DFT results

Bi3GaS3TeSe2 (Pm) | vdW-DF3-opt2 (remark: doubtful: it includes the strain energy of another functional's geometry) | ΔE_mix vs. Pm Bi3GaS3Te3 and Pm Bi3GaS3Se3 5.408 meV/atom